Simulation summary

1. IrP3O9 (P-1): PBE0 Eg (PBE0) 5.03 eV